- MoTiN₂ (P-6m2), (10-10) in-plane biaxial strain of -1%: r2SCAN DOS near E_F (about ±0.2 eV) 0.302 states/eV per atom, average electron speed at the Fermi level 2.233 10⁵ m/s
- cubic BaTiO3 (Pm-3m), -2.4% biaxial strain in the (001) plane, other dimensions held: PBEsol mean nearest-neighbor separation 2.108 angstrom, distance from barium to the closest atom in its first coordination shell 2.741 angstrom, distance from barium to the furthest atom in its first coordination sphere 2.775 angstrom
- PbSiGe₂ (Pmm2), uniaxial [100] strain of +3%: LAK atomic volume 28 Å³ per atom
- Co₂MoHfSi₂ (Pmc2₁), (001) in-plane biaxial strain of +1.5%: WC computed bandgap energy 0.0 eV
- Ta₂LiCsO₆ (R3m): r2SCAN average electron effective mass 0.73 mₑ
- TaS₂ (P6₃/mmc), at the lattice parameters of TaSe₂: r2SCAN computed bandgap energy 0.0 eV
- Eu2GaAl3 (R-3m), -2.25% biaxial strain in the (0001) plane: r2SCAN maximum local spin moment 6.500 Bohr magnetons
- AlBN2 (P-6m2): rev-vdW-DF2 lattice constant a 2.875 angstrom, c-axis length 6.905 angstrom, volumetric mass density 2.211 g/cm³, mean nearest-neighbor separation 1.660 angstrom
- GaTe, two-dimensional structure: HSE06 computed lowest direct band-gap energy E_dir 2.568 eV
- anatase-type SnO₂ (I4₁/amd): GW (G0W0@PBE) computed bandgap energy 3.5 eV [measured: SnO2 (tetragonal): band gap = 3.6 eV (bulk value)]
- AlCu₂Ni (R-3m), uniaxial [0001] strain of +1.5%: PBEsol average Poisson strain -0.387 %
- Sn₂CGe (P-4m2), under 6 GPa: PBEsol (remark: without LO-TO splitting) highest-frequency Γ mode without LO–TO splitting 512 cm^-1
- InAlAsBi (Pm): SevenNet-0 (machine-learned potential) (remark: without LO-TO splitting) highest-frequency Γ mode without LO–TO splitting 285 cm^-1
- Al₅Ga₃As₈ (P3m1), (11-20) in-plane biaxial strain of -2.4%: r2SCAN lattice constant a 3.946 angstrom, c-axis length 25.71 angstrom, volumetric mass density 4.431 g/cm³, mean nearest-neighbor separation 2.420 angstrom, distance from arsenic to the closest atom in its first coordination shell 2.418 angstrom, distance from arsenic to the furthest atom in its first coordination sphere 2.444 angstrom
- Cs2SbNbO6 (P4/mmm): MACE-MPA-0 (machine-learned potential) bulk modulus B 126 GPa
- K₃PCl₆ (Fm-3m): PET-OMat-S+D3(BJ) (machine-learned potential) atomic volume 30 Å³ per atom
- NbTaLi₈K₂O₁₀ (P1), (010) plane strained biaxially by +1.6%, remaining dimensions unchanged: r2SCAN (remark: doubtful) average electron effective mass 5.07 mₑ
- TiZrSr₂O₆ (I4/m): MACE-MPA-0 (machine-learned potential) atomic volume 13 Å³ per atom
- MoTa₄C₅ (R-3m), (10-10) in-plane biaxial strain of +0.75%: CHGNet 0.3.0 (machine-learned potential) E_strained − E_unstrained 0.947 meV per atom, average in-plane stress (tensile positive) 1.726 GPa
- ZrP₂S₆ (Fdd2): HSE06 computed lowest direct band-gap energy E_dir 3.085 eV
- SiGe (Pmm2), (001) plane strained biaxially by +3%, remaining dimensions unchanged: GFN1-xTB (tight binding) (remark: doubtful: the gap is so narrow that the bands may be inverted) average electron effective mass 0.13 mₑ
- Sn₂CdPb₃S₆ (Cmmm), (100) in-plane biaxial strain of -0.75%: r2SCAN distance from lead to the furthest atom in its first coordination sphere 3.170 angstrom, out-of-plane strain ε_⊥ for the (100) orientation 0.219 %
- HfSi5C6 (P3m1): SevenNet-0 (machine-learned potential) enthalpy of formation -0.2 eV/atom
- HfTi3Si4 (Pm): WC DOS near E_F (about ±0.2 eV) 0.303 states/eV per atom